According to r2SCAN+rVV10, Hg2PtBr6 in P-1 has a density of 6.99 g/cm³, an energy above competing phases of 74 meV/atom and a cohesive energy of 2.22 eV/atom.